Relaxed structures from a DFT study of CoCp(CO)2 adsorbed on Co/Si-terminated CoSi(100) precovered with 6.4 Cl per nm²

They can include metastable forms and reference structures, such as a clean host or a free molecule. Learned potentials proposed many of the starting structures, and made any amorphous part.

A slab (C7Cl10Co65H5O2Si64, net moment 0.7 μB), relaxed in rev-vdW-DF2 with the first 64 atoms held:
153
Lattice="12.4992 0 0 0 12.4992 0 0 0 27.5" pbc="T T F"
Co 0 2.219 6
Co 6.25 2.219 6
Co 3.125 5.344 6
Co 9.374 5.344 6
Co 0 8.469 6
Co 6.25 8.469 6
Co 3.125 11.594 6
Co 9.374 11.594 6
Si 0.983 0 6.055
Si 7.232 0 6.055
Si 4.107 3.125 6.055
Si 10.357 3.125 6.055
Si 0.983 6.25 6.055
Si 7.232 6.25 6.055
Si 4.107 9.374 6.055
Si 10.357 9.374 6.055
Si 4.687 0.58 6.874
Si 10.937 0.58 6.874
Co 2.468 1.562 6.929
Co 8.718 1.562 6.929
Si 1.562 3.704 6.874
Si 7.812 3.704 6.874
Co 5.593 4.687 6.929
Co 11.842 4.687 6.929
Si 4.687 6.829 6.874
Si 10.937 6.829 6.874
Co 2.468 7.812 6.929
Co 8.718 7.812 6.929
Si 1.562 9.954 6.874
Si 7.812 9.954 6.874
Co 5.593 10.937 6.929
Co 11.842 10.937 6.929
Co 4.687 2.468 8.21
Co 10.937 2.468 8.21
Co 1.562 5.593 8.21
Co 7.812 5.593 8.21
Co 4.687 8.718 8.21
Co 10.937 8.718 8.21
Co 1.562 11.842 8.21
Co 7.812 11.842 8.21
Si 0.58 1.562 8.264
Si 6.829 1.562 8.264
Si 3.704 4.687 8.264
Si 9.954 4.687 8.264
Si 0.58 7.812 8.264
Si 6.829 7.812 8.264
Si 3.704 10.937 8.264
Si 9.954 10.937 8.264
Co 5.344 0 9.138
Co 11.594 0 9.138
Si 3.125 0.983 9.084
Si 9.374 0.983 9.084
Co 2.219 3.125 9.138
Co 8.469 3.125 9.138
Si 0 4.107 9.084
Si 6.25 4.107 9.084
Co 5.344 6.25 9.138
Co 11.594 6.25 9.138
Si 3.125 7.232 9.084
Si 9.374 7.232 9.084
Co 2.219 9.374 9.138
Co 8.469 9.374 9.138
Si 0 10.357 9.084
Si 6.25 10.357 9.084
Co 0.025 2.218 10.405
Co 6.272 2.219 10.41
Co 3.138 5.343 10.413
Co 9.375 5.352 10.427
Co 0.009 8.477 10.407
Co 6.254 8.49 10.43
Co 3.152 11.584 10.421
Co 9.385 11.588 10.414
Si 4.111 3.117 10.47
Si 10.368 3.132 10.466
Si 0.979 6.238 10.483
Si 7.23 6.25 10.528
Si 4.112 9.367 10.519
Si 10.351 9.358 10.491
Si 0.996 12.482 10.468
Si 7.234 12.479 10.487
Si 4.715 0.537 11.311
Si 10.955 0.552 11.301
Co 2.492 1.505 11.318
Co 8.741 1.516 11.298
Si 1.57 3.665 11.32
Si 7.843 3.683 11.293
Co 11.876 4.657 11.322
Si 4.686 6.81 11.325
Co 2.49 7.772 11.32
Co 8.723 7.802 11.331
Si 1.575 9.924 11.315
Si 7.822 9.939 11.345
Co 11.848 10.93 11.312
Co 5.604 4.649 11.357
Si 10.887 6.794 11.374
Co 5.602 10.917 11.425
Co 4.714 2.435 12.539
Co 10.965 2.454 12.525
Co 1.586 5.573 12.573
Co 4.706 8.698 12.642
Co 11.016 8.737 12.598
Co 1.604 11.841 12.565
Co 7.867 11.883 12.602
Si 0.558 1.542 12.745
Si 6.834 1.528 12.748
Si 10.014 4.649 12.748
Co 7.798 5.532 12.66
Si 0.614 7.75 12.729
Si 3.668 4.657 12.755
Si 6.844 7.827 12.775
Si 9.973 10.931 12.777
Si 3.715 10.883 12.855
Co 2.24 3.006 13.402
Co 8.479 3.031 13.386
Co 11.665 6.148 13.443
Co 5.319 6.188 13.422
Co 2.22 9.251 13.432
Si 3.222 0.872 13.522
Si 9.504 0.931 13.522
Si 6.336 3.933 13.506
Co 8.52 9.335 13.461
Si 0.082 10.28 13.524
Co 11.613 12.375 13.531
Co 5.377 12.464 13.605
Si 0.126 4.015 13.706
Si 3.183 7.114 13.705
Si 6.394 10.32 13.669
Si 9.98 7.643 14.278
Cl 8.439 6.161 14.849
C 5.565 0.615 15.293
Cl 2.487 1.762 15.415
Cl 8.857 2.01 15.396
Cl 5.554 4.767 15.381
H 3.954 9.099 15.407
Cl 1.069 9.621 15.419
Cl 12.111 3.561 15.704
Cl 11.487 6.775 15.657
Cl 9.167 9.114 15.727
Cl 11.746 12.492 15.681
Cl 2.718 6.659 15.75
Co 5.859 11.2 15.833
O 5.602 1.553 16.004
C 4.393 9.722 16.177
H 3.011 11.496 16.212
C 7.519 11.602 16.177
C 3.895 10.997 16.604
O 8.547 11.858 16.622
H 6.185 8.537 16.814
C 5.564 9.425 16.912
C 4.747 11.486 17.63
C 5.791 10.532 17.806
H 4.662 12.444 18.136
H 6.623 10.622 18.501

A slab (C7Cl10Co65H5O2Si64), relaxed in rev-vdW-DF2 with the first 64 atoms held:
153
Lattice="12.4992 0 0 0 12.4992 0 0 0 27.5" pbc="T T F"
Co 0 2.219 6
Co 6.25 2.219 6
Co 3.125 5.344 6
Co 9.374 5.344 6
Co 0 8.469 6
Co 6.25 8.469 6
Co 3.125 11.594 6
Co 9.374 11.594 6
Si 0.983 0 6.055
Si 7.232 0 6.055
Si 4.107 3.125 6.055
Si 10.357 3.125 6.055
Si 0.983 6.25 6.055
Si 7.232 6.25 6.055
Si 4.107 9.374 6.055
Si 10.357 9.374 6.055
Si 4.687 0.58 6.874
Si 10.937 0.58 6.874
Co 2.468 1.562 6.929
Co 8.718 1.562 6.929
Si 1.562 3.704 6.874
Si 7.812 3.704 6.874
Co 5.593 4.687 6.929
Co 11.842 4.687 6.929
Si 4.687 6.829 6.874
Si 10.937 6.829 6.874
Co 2.468 7.812 6.929
Co 8.718 7.812 6.929
Si 1.562 9.954 6.874
Si 7.812 9.954 6.874
Co 5.593 10.937 6.929
Co 11.842 10.937 6.929
Co 4.687 2.468 8.21
Co 10.937 2.468 8.21
Co 1.562 5.593 8.21
Co 7.812 5.593 8.21
Co 4.687 8.718 8.21
Co 10.937 8.718 8.21
Co 1.562 11.842 8.21
Co 7.812 11.842 8.21
Si 0.58 1.562 8.264
Si 6.829 1.562 8.264
Si 3.704 4.687 8.264
Si 9.954 4.687 8.264
Si 0.58 7.812 8.264
Si 6.829 7.812 8.264
Si 3.704 10.937 8.264
Si 9.954 10.937 8.264
Co 5.344 0 9.138
Co 11.594 0 9.138
Si 3.125 0.983 9.084
Si 9.374 0.983 9.084
Co 2.219 3.125 9.138
Co 8.469 3.125 9.138
Si 0 4.107 9.084
Si 6.25 4.107 9.084
Co 5.344 6.25 9.138
Co 11.594 6.25 9.138
Si 3.125 7.232 9.084
Si 9.374 7.232 9.084
Co 2.219 9.374 9.138
Co 8.469 9.374 9.138
Si 0 10.357 9.084
Si 6.25 10.357 9.084
Co 0.001 2.217 10.439
Co 6.264 2.223 10.42
Co 9.385 5.345 10.423
Co 3.145 5.355 10.408
Co 0.014 8.457 10.422
Co 6.255 8.47 10.42
Co 3.148 11.605 10.406
Co 9.396 11.606 10.407
Si 7.238 0.006 10.457
Si 4.108 3.115 10.492
Si 10.36 3.102 10.539
Si 0.983 6.246 10.472
Si 7.236 6.261 10.471
Si 10.357 9.35 10.479
Si 4.113 9.375 10.506
Si 0.987 12.496 10.486
Si 4.695 0.554 11.333
Si 10.956 0.56 11.329
Co 8.749 1.539 11.341
Si 1.584 3.67 11.306
Si 7.814 3.686 11.301
Co 5.567 4.696 11.319
Si 4.709 6.828 11.328
Si 10.949 6.805 11.333
Co 2.491 7.8 11.321
Co 8.739 7.773 11.335
Si 1.584 9.925 11.286
Si 7.809 9.913 11.302
Co 5.585 10.928 11.327
Co 11.859 10.874 11.309
Co 2.498 1.529 11.367
Co 11.856 4.649 11.39
Co 1.619 5.598 12.546
Co 1.605 11.787 12.542
Co 7.827 11.83 12.513
Co 4.722 2.464 12.609
Co 7.808 5.596 12.551
Co 10.963 8.714 12.592
Co 10.914 2.417 12.749
Si 9.92 4.748 12.745
Co 4.757 8.724 12.65
Si 9.939 10.919 12.733
Si 0.614 1.48 12.777
Si 6.85 1.512 12.754
Si 3.725 4.646 12.837
Si 0.592 7.794 12.809
Si 6.861 7.75 12.839
Si 3.728 10.933 12.832
Co 8.435 3.041 13.429
Co 8.501 9.277 13.405
Co 11.617 12.373 13.389
Co 2.219 3.032 13.473
Si 6.298 4.03 13.483
Co 11.672 6.156 13.483
Si 3.17 7.103 13.452
Co 2.222 9.267 13.525
Si 0.112 10.229 13.511
Si 6.354 10.291 13.545
Co 5.403 12.394 13.505
Si 9.418 0.779 13.646
Si 0.164 4.079 13.561
Co 5.345 6.137 13.6
Si 3.209 0.89 13.702
Si 9.494 7.188 13.733
Cl 11.33 3.11 15.015
Co 3.984 8.403 15.183
Cl 7.367 3.464 15.397
C 4.528 5.535 15.396
C 2.136 9.202 15.358
Cl 7.584 9.823 15.412
Cl 11.812 11.073 15.361
Cl 5.761 0.491 15.539
Cl 12.275 6.567 15.543
Cl 2.447 0.191 15.55
Cl 2.048 3.402 15.631
H 4.464 4.454 15.558
Cl 9.142 0.609 15.724
C 5.689 6.302 15.719
H 6.708 5.928 15.786
Cl 9.03 6.771 15.76
H 2.324 6.032 15.853
C 3.36 6.381 15.861
C 4.476 9.855 16.086
O 1.552 9.341 16.365
C 5.271 7.431 16.534
C 3.863 7.317 16.816
O 4.669 10.601 16.939
H 5.982 8.043 17.087
H 3.304 7.804 17.614

A slab (C7Cl10Co65H5O2Si64, net moment 0.7 μB), relaxed in rev-vdW-DF2 with the first 64 atoms held:
153
Lattice="12.4992 0 0 0 12.4992 0 0 0 27.5" pbc="T T F"
Co 0 2.219 6
Co 6.25 2.219 6
Co 3.125 5.344 6
Co 9.374 5.344 6
Co 0 8.469 6
Co 6.25 8.469 6
Co 3.125 11.594 6
Co 9.374 11.594 6
Si 0.983 0 6.055
Si 7.232 0 6.055
Si 4.107 3.125 6.055
Si 10.357 3.125 6.055
Si 0.983 6.25 6.055
Si 7.232 6.25 6.055
Si 4.107 9.374 6.055
Si 10.357 9.374 6.055
Si 4.687 0.58 6.874
Si 10.937 0.58 6.874
Co 2.468 1.562 6.929
Co 8.718 1.562 6.929
Si 1.562 3.704 6.874
Si 7.812 3.704 6.874
Co 5.593 4.687 6.929
Co 11.842 4.687 6.929
Si 4.687 6.829 6.874
Si 10.937 6.829 6.874
Co 2.468 7.812 6.929
Co 8.718 7.812 6.929
Si 1.562 9.954 6.874
Si 7.812 9.954 6.874
Co 5.593 10.937 6.929
Co 11.842 10.937 6.929
Co 4.687 2.468 8.21
Co 10.937 2.468 8.21
Co 1.562 5.593 8.21
Co 7.812 5.593 8.21
Co 4.687 8.718 8.21
Co 10.937 8.718 8.21
Co 1.562 11.842 8.21
Co 7.812 11.842 8.21
Si 0.58 1.562 8.264
Si 6.829 1.562 8.264
Si 3.704 4.687 8.264
Si 9.954 4.687 8.264
Si 0.58 7.812 8.264
Si 6.829 7.812 8.264
Si 3.704 10.937 8.264
Si 9.954 10.937 8.264
Co 5.344 0 9.138
Co 11.594 0 9.138
Si 3.125 0.983 9.084
Si 9.374 0.983 9.084
Co 2.219 3.125 9.138
Co 8.469 3.125 9.138
Si 0 4.107 9.084
Si 6.25 4.107 9.084
Co 5.344 6.25 9.138
Co 11.594 6.25 9.138
Si 3.125 7.232 9.084
Si 9.374 7.232 9.084
Co 2.219 9.374 9.138
Co 8.469 9.374 9.138
Si 0 10.357 9.084
Si 6.25 10.357 9.084
Co 0.009 2.218 10.404
Co 6.252 2.239 10.427
Co 3.155 5.338 10.422
Co 9.378 5.342 10.402
Co 0.022 8.475 10.406
Co 6.277 8.474 10.416
Co 3.137 11.594 10.416
Co 9.373 11.592 10.435
Si 4.112 3.119 10.515
Si 10.351 3.097 10.478
Si 0.996 6.237 10.46
Si 7.233 6.241 10.494
Si 4.114 9.365 10.477
Si 10.368 9.383 10.471
Si 0.978 12.488 10.487
Si 7.23 12.491 10.535
Si 4.685 0.562 11.323
Co 2.487 1.526 11.325
Co 8.719 1.548 11.328
Si 1.571 3.672 11.31
Si 7.821 3.695 11.334
Co 11.853 4.657 11.273
Si 4.72 6.788 11.314
Si 10.942 6.804 11.285
Co 2.498 7.762 11.316
Co 8.725 7.793 11.306
Si 1.571 9.921 11.32
Si 7.857 9.917 11.326
Co 11.872 10.905 11.329
Si 10.88 0.536 11.381
Co 5.608 4.671 11.425
Co 5.607 10.894 11.366
Co 1.606 5.598 12.549
Co 10.968 8.697 12.534
Co 4.703 2.452 12.637
Co 11.016 2.487 12.585
Co 7.87 5.637 12.615
Co 4.727 8.676 12.556
Co 1.584 11.829 12.579
Si 0.61 1.501 12.739
Si 9.977 4.68 12.721
Si 0.577 7.808 12.74
Co 7.802 11.751 12.671
Si 6.845 1.587 12.767
Si 3.706 4.631 12.836
Si 6.842 7.756 12.808
Si 3.669 10.918 12.756
Si 10.013 10.864 12.786
Co 2.201 3.015 13.434
Co 8.524 3.106 13.443
Co 11.661 6.122 13.393
Co 2.246 9.27 13.405
Co 11.652 12.397 13.45
Co 5.324 12.453 13.421
Si 0.085 4.044 13.509
Si 3.204 7.117 13.516
Si 9.529 7.129 13.537
Co 8.5 9.175 13.534
Si 6.327 10.179 13.511
Co 5.345 6.198 13.621
Si 3.189 0.889 13.711
Si 6.404 4.069 13.661
Si 0.124 10.277 13.714
Si 9.964 1.434 14.275
Cl 8.423 12.47 14.842
C 5.436 6.809 15.331
H 3.629 3.206 15.361
Cl 10.785 6.524 15.403
Cl 2.406 7.971 15.4
Cl 5.533 11.021 15.36
Cl 1.025 3.48 15.459
Cl 11.452 0.567 15.66
Cl 9.147 2.981 15.71
Cl 8.493 9.242 15.696
Cl 12.136 9.84 15.723
Cl 2.727 0.473 15.762
Co 5.884 4.904 15.829
H 5.928 2.04 16.142
C 4.285 3.576 16.141
O 5.4 7.719 16.076
C 7.437 5.568 16.265
C 5.503 2.959 16.542
H 3.22 5.426 16.838
O 8.335 6.032 16.811
C 4.063 4.745 16.936
C 6.061 3.781 17.562
C 5.16 4.883 17.816
H 7.008 3.607 18.068
H 5.328 5.692 18.522

A slab (C7Cl10Co65H5O2Si64), relaxed in rev-vdW-DF2 with the first 64 atoms held:
153
Lattice="12.4992 0 0 0 12.4992 0 0 0 27.5" pbc="T T F"
Co 0 2.219 6
Co 6.25 2.219 6
Co 3.125 5.344 6
Co 9.374 5.344 6
Co 0 8.469 6
Co 6.25 8.469 6
Co 3.125 11.594 6
Co 9.374 11.594 6
Si 0.983 0 6.055
Si 7.232 0 6.055
Si 4.107 3.125 6.055
Si 10.357 3.125 6.055
Si 0.983 6.25 6.055
Si 7.232 6.25 6.055
Si 4.107 9.374 6.055
Si 10.357 9.374 6.055
Si 4.687 0.58 6.874
Si 10.937 0.58 6.874
Co 2.468 1.562 6.929
Co 8.718 1.562 6.929
Si 1.562 3.704 6.874
Si 7.812 3.704 6.874
Co 5.593 4.687 6.929
Co 11.842 4.687 6.929
Si 4.687 6.829 6.874
Si 10.937 6.829 6.874
Co 2.468 7.812 6.929
Co 8.718 7.812 6.929
Si 1.562 9.954 6.874
Si 7.812 9.954 6.874
Co 5.593 10.937 6.929
Co 11.842 10.937 6.929
Co 4.687 2.468 8.21
Co 10.937 2.468 8.21
Co 1.562 5.593 8.21
Co 7.812 5.593 8.21
Co 4.687 8.718 8.21
Co 10.937 8.718 8.21
Co 1.562 11.842 8.21
Co 7.812 11.842 8.21
Si 0.58 1.562 8.264
Si 6.829 1.562 8.264
Si 3.704 4.687 8.264
Si 9.954 4.687 8.264
Si 0.58 7.812 8.264
Si 6.829 7.812 8.264
Si 3.704 10.937 8.264
Si 9.954 10.937 8.264
Co 5.344 0 9.138
Co 11.594 0 9.138
Si 3.125 0.983 9.084
Si 9.374 0.983 9.084
Co 2.219 3.125 9.138
Co 8.469 3.125 9.138
Si 0 4.107 9.084
Si 6.25 4.107 9.084
Co 5.344 6.25 9.138
Co 11.594 6.25 9.138
Si 3.125 7.232 9.084
Si 9.374 7.232 9.084
Co 2.219 9.374 9.138
Co 8.469 9.374 9.138
Si 0 10.357 9.084
Si 6.25 10.357 9.084
Co 0.022 2.215 10.413
Co 6.271 2.213 10.412
Co 3.141 5.358 10.41
Co 9.393 5.359 10.41
Co 0.011 8.476 10.427
Co 6.263 8.477 10.425
Co 3.146 11.59 10.418
Co 9.395 11.588 10.419
Si 4.113 3.121 10.468
Si 10.363 3.12 10.469
Si 0.983 6.253 10.485
Si 7.234 6.253 10.483
Si 4.112 9.357 10.515
Si 10.36 9.357 10.52
Si 0.992 12.485 10.47
Si 7.242 12.481 10.472
Si 4.706 0.553 11.317
Si 10.955 0.551 11.319
Co 2.489 1.52 11.318
Co 8.739 1.516 11.318
Si 1.583 3.678 11.301
Si 7.833 3.675 11.299
Co 5.599 4.645 11.323
Co 11.85 4.647 11.325
Si 4.695 6.811 11.343
Si 10.947 6.814 11.346
Co 2.497 7.784 11.349
Si 1.573 9.927 11.323
Si 7.823 9.925 11.331
Co 5.598 10.928 11.337
Co 11.846 10.927 11.34
Co 8.75 7.783 11.354
Co 4.71 2.473 12.549
Co 7.831 5.584 12.547
Co 10.961 2.472 12.55
Co 1.584 5.59 12.554
Co 1.611 11.857 12.563
Co 7.857 11.853 12.571
Si 6.811 1.529 12.748
Co 4.734 8.739 12.658
Co 10.986 8.741 12.672
Si 0.562 1.528 12.75
Si 3.677 4.686 12.768
Si 9.928 4.682 12.765
Si 0.596 7.754 12.796
Si 6.841 7.753 12.784
Si 3.73 10.904 12.842
Si 9.971 10.899 12.851
Co 2.212 3.035 13.42
Co 8.464 3.031 13.415
Co 5.362 6.152 13.427
Co 11.609 6.154 13.431
Co 2.25 9.276 13.435
Si 3.235 0.903 13.532
Si 9.484 0.902 13.531
Si 0.129 4.009 13.533
Si 6.379 4.002 13.53
Co 8.486 9.271 13.452
Si 0.105 10.3 13.543
Co 5.369 12.389 13.541
Co 11.616 12.387 13.542
Si 6.339 10.297 13.555
Si 3.261 7.157 13.737
Si 9.502 7.151 13.729
Cl 2.516 1.812 15.407
Cl 8.768 1.82 15.409
Cl 5.629 4.825 15.421
Cl 11.884 4.847 15.434
Cl 7.397 9.711 15.44
Cl 1.26 9.803 15.425
Cl 5.543 0.171 15.673
Cl 11.78 0.178 15.683
Cl 8.878 6.631 15.691
Cl 2.721 6.724 15.746
H 10.98 10.156 16.414
H 12.276 7.796 16.831
C 10.736 9.414 17.173
C 11.425 8.167 17.396
C 9.668 9.527 18.116
H 8.971 10.356 18.197
C 10.823 7.547 18.51
O 1.07 11.454 18.623
C 0.258 10.655 18.795
H 11.125 6.606 18.963
C 9.746 8.396 18.97
Co 11.541 9.433 19.07
H 9.103 8.195 19.823
C 11.921 9.223 20.756
O 12.172 9.066 21.872

A slab (C7Cl10Co65H5O2Si64), relaxed in rev-vdW-DF2 with the first 64 atoms held:
153
Lattice="12.4992 0 0 0 12.4992 0 0 0 27.5" pbc="T T F"
Co 0 2.219 6
Co 6.25 2.219 6
Co 3.125 5.344 6
Co 9.374 5.344 6
Co 0 8.469 6
Co 6.25 8.469 6
Co 3.125 11.594 6
Co 9.374 11.594 6
Si 0.983 0 6.055
Si 7.232 0 6.055
Si 4.107 3.125 6.055
Si 10.357 3.125 6.055
Si 0.983 6.25 6.055
Si 7.232 6.25 6.055
Si 4.107 9.374 6.055
Si 10.357 9.374 6.055
Si 4.687 0.58 6.874
Si 10.937 0.58 6.874
Co 2.468 1.562 6.929
Co 8.718 1.562 6.929
Si 1.562 3.704 6.874
Si 7.812 3.704 6.874
Co 5.593 4.687 6.929
Co 11.842 4.687 6.929
Si 4.687 6.829 6.874
Si 10.937 6.829 6.874
Co 2.468 7.812 6.929
Co 8.718 7.812 6.929
Si 1.562 9.954 6.874
Si 7.812 9.954 6.874
Co 5.593 10.937 6.929
Co 11.842 10.937 6.929
Co 4.687 2.468 8.21
Co 10.937 2.468 8.21
Co 1.562 5.593 8.21
Co 7.812 5.593 8.21
Co 4.687 8.718 8.21
Co 10.937 8.718 8.21
Co 1.562 11.842 8.21
Co 7.812 11.842 8.21
Si 0.58 1.562 8.264
Si 6.829 1.562 8.264
Si 3.704 4.687 8.264
Si 9.954 4.687 8.264
Si 0.58 7.812 8.264
Si 6.829 7.812 8.264
Si 3.704 10.937 8.264
Si 9.954 10.937 8.264
Co 5.344 0 9.138
Co 11.594 0 9.138
Si 3.125 0.983 9.084
Si 9.374 0.983 9.084
Co 2.219 3.125 9.138
Co 8.469 3.125 9.138
Si 0 4.107 9.084
Si 6.25 4.107 9.084
Co 5.344 6.25 9.138
Co 11.594 6.25 9.138
Si 3.125 7.232 9.084
Si 9.374 7.232 9.084
Co 2.219 9.374 9.138
Co 8.469 9.374 9.138
Si 0 10.357 9.084
Si 6.25 10.357 9.084
Co 0.002 2.221 10.447
Co 6.258 2.231 10.427
Co 3.136 5.339 10.431
Co 9.386 5.335 10.415
Co 0.017 8.453 10.409
Co 6.272 8.466 10.408
Co 3.149 11.609 10.403
Co 9.394 11.609 10.408
Si 0.986 0.011 10.48
Si 7.234 0.009 10.469
Si 4.106 3.121 10.523
Si 10.357 3.091 10.536
Si 0.989 6.226 10.495
Si 7.236 6.248 10.47
Si 4.114 9.367 10.462
Si 10.365 9.362 10.457
Si 4.704 0.576 11.325
Si 10.958 0.553 11.337
Si 1.578 3.684 11.346
Si 7.805 3.687 11.322
Co 5.595 4.692 11.35
Si 4.703 6.804 11.322
Si 10.945 6.803 11.306
Co 2.493 7.766 11.323
Co 8.722 7.806 11.3
Si 1.576 9.922 11.281
Si 7.83 9.918 11.298
Co 5.602 10.899 11.313
Co 11.852 10.88 11.3
Co 2.495 1.542 11.363
Co 8.732 1.535 11.369
Co 11.873 4.636 11.375
Co 4.737 8.729 12.544
Co 1.584 11.831 12.53
Co 7.815 11.804 12.522
Co 1.641 5.638 12.632
Co 7.836 5.633 12.575
Co 10.965 8.722 12.55
Co 10.907 2.401 12.745
Co 4.724 2.502 12.666
Si 9.93 4.686 12.702
Si 3.689 10.938 12.731
Si 9.923 10.886 12.736
Si 0.609 1.493 12.823
Si 6.832 1.511 12.801
Si 0.571 7.79 12.781
Si 6.836 7.785 12.795
Si 3.728 4.652 12.89
Co 8.444 3.061 13.444
Co 11.596 6.165 13.434
Co 2.234 9.31 13.385
Co 5.365 12.408 13.401
Co 11.6 12.353 13.403
Co 2.191 3.058 13.487
Si 3.254 7.207 13.535
Si 9.457 7.164 13.527
Co 8.482 9.232 13.525
Si 0.136 10.249 13.518
Si 6.354 10.255 13.52
Si 9.408 0.747 13.643
Si 0.148 4.11 13.595
Si 6.311 4.076 13.56
Co 5.358 6.167 13.56
Si 3.248 0.898 13.651
Cl 11.283 3.064 15.033
Cl 7.431 3.547 15.425
Cl 10.499 6.521 15.439
Cl 2.6 8.292 15.421
Cl 5.622 11.1 15.392
Cl 11.896 11.08 15.412
Cl 2.606 0.207 15.566
Cl 8.977 0.542 15.697
Cl 5.647 6.514 15.691
Cl 8.567 9.372 15.669
H 0.851 6.079 15.827
O 4.529 2.691 16.431
C 3.437 3.042 16.558
C 1.177 5.639 16.765
H 3.397 6.028 16.783
Co 1.877 3.673 17.029
C 0.957 2.19 17.182
C 2.514 5.617 17.267
O 0.3 1.282 17.448
H 11.799 4.742 17.592
C 0.365 4.936 17.691
C 2.509 4.968 18.556
C 1.193 4.537 18.814
H 3.381 4.799 19.181
H 0.856 3.976 19.681

A slab (Cl10Co64Si64), relaxed in rev-vdW-DF2 with the first 64 atoms held:
138
Lattice="12.4992 0 0 0 12.4992 0 0 0 27.5" pbc="T T F"
Co 0 2.219 6
Co 6.25 2.219 6
Co 3.125 5.344 6
Co 9.374 5.344 6
Co 0 8.469 6
Co 6.25 8.469 6
Co 3.125 11.594 6
Co 9.374 11.594 6
Si 0.983 0 6.055
Si 7.232 0 6.055
Si 4.107 3.125 6.055
Si 10.357 3.125 6.055
Si 0.983 6.25 6.055
Si 7.232 6.25 6.055
Si 4.107 9.374 6.055
Si 10.357 9.374 6.055
Si 4.687 0.58 6.874
Si 10.937 0.58 6.874
Co 2.468 1.562 6.929
Co 8.718 1.562 6.929
Si 1.562 3.704 6.874
Si 7.812 3.704 6.874
Co 5.593 4.687 6.929
Co 11.842 4.687 6.929
Si 4.687 6.829 6.874
Si 10.937 6.829 6.874
Co 2.468 7.812 6.929
Co 8.718 7.812 6.929
Si 1.562 9.954 6.874
Si 7.812 9.954 6.874
Co 5.593 10.937 6.929
Co 11.842 10.937 6.929
Co 4.687 2.468 8.21
Co 10.937 2.468 8.21
Co 1.562 5.593 8.21
Co 7.812 5.593 8.21
Co 4.687 8.718 8.21
Co 10.937 8.718 8.21
Co 1.562 11.842 8.21
Co 7.812 11.842 8.21
Si 0.58 1.562 8.264
Si 6.829 1.562 8.264
Si 3.704 4.687 8.264
Si 9.954 4.687 8.264
Si 0.58 7.812 8.264
Si 6.829 7.812 8.264
Si 3.704 10.937 8.264
Si 9.954 10.937 8.264
Co 5.344 0 9.138
Co 11.594 0 9.138
Si 3.125 0.983 9.084
Si 9.374 0.983 9.084
Co 2.219 3.125 9.138
Co 8.469 3.125 9.138
Si 0 4.107 9.084
Si 6.25 4.107 9.084
Co 5.344 6.25 9.138
Co 11.594 6.25 9.138
Si 3.125 7.232 9.084
Si 9.374 7.232 9.084
Co 2.219 9.374 9.138
Co 8.469 9.374 9.138
Si 0 10.357 9.084
Si 6.25 10.357 9.084
Co 0.025 2.223 10.409
Co 6.274 2.225 10.412
Co 3.134 5.348 10.416
Co 9.382 5.352 10.432
Co 0.009 8.476 10.414
Co 6.253 8.462 10.42
Co 3.144 11.584 10.419
Co 9.391 11.591 10.415
Si 4.109 3.119 10.479
Si 10.37 3.134 10.475
Si 0.977 6.241 10.492
Si 7.237 6.242 10.531
Si 4.104 9.35 10.505
Si 10.356 9.352 10.494
Si 0.993 12.486 10.469
Si 7.239 12.49 10.472
Si 4.7 0.543 11.289
Si 10.963 0.555 11.301
Co 2.489 1.513 11.319
Co 8.738 1.522 11.305
Si 1.57 3.672 11.328
Si 7.852 3.681 11.31
Co 11.875 4.661 11.335
Si 4.688 6.808 11.333
Co 2.495 7.773 11.327
Co 8.727 7.808 11.332
Si 1.575 9.923 11.324
Si 7.828 9.942 11.318
Co 5.612 10.89 11.3
Co 11.846 10.925 11.312
Co 5.61 4.642 11.351
Si 10.883 6.797 11.399
Co 10.965 2.449 12.536
Co 4.721 2.449 12.556
Co 1.59 5.582 12.587
Co 4.717 8.727 12.64
Co 11.014 8.751 12.624
Co 1.592 11.849 12.56
Co 7.865 11.901 12.586
Co 7.818 5.533 12.67
Si 0.62 7.762 12.742
Si 0.563 1.546 12.76
Si 6.828 1.54 12.761
Si 10.023 4.636 12.777
Si 3.672 4.676 12.761
Si 6.853 7.796 12.757
Si 3.716 10.902 12.848
Si 9.969 10.94 12.762
Co 2.246 3.016 13.411
Co 8.479 3.028 13.419
Co 5.333 6.176 13.408
Co 2.246 9.258 13.443
Si 6.343 10.326 13.446
Co 5.352 12.421 13.388
Si 3.249 0.87 13.53
Si 9.501 0.913 13.528
Si 6.343 3.951 13.522
Co 11.668 6.166 13.464
Co 8.47 9.383 13.465
Co 11.611 12.372 13.527
Si 0.097 10.286 13.551
Si 0.13 4.028 13.722
Si 3.236 7.148 13.749
Si 9.973 7.761 14.349
Cl 8.455 6.233 14.857
Cl 2.581 1.772 15.428
Cl 8.732 1.796 15.412
Cl 5.577 4.738 15.408
Cl 1.174 9.714 15.422
Cl 12.089 3.575 15.711
Cl 11.47 6.86 15.681
Cl 9.105 9.273 15.732
Cl 11.655 12.457 15.68
Cl 2.78 6.729 15.779
